Within PBEsol+D3, AsPO4 [No. 63] is found to have a calculated minimum direct energy gap of 3.991 eV. Within vdW-DF-cx, CdBe2SSe2 [No. 36] is found to have a calculated minimum direct energy gap of 2.591 eV.